CaAg on ZnSe(001)
functional: r²SCAN with HSE06 band edges
remark: this method failed its lab check
electron barrier: 0.29 eV
hole barrier: 2.00 eV